Cu2Sb-type manganese aluminum germanide, (100) surface, 9.6-Å-thick slab by PBE => magnetization M 0.75 Bohr magnetons per atom
BaAl4 [I4/mmm] by PBEsol => mean density of states in a window of roughly ±0.4 eV centred on EF 0.289 states/eV per atom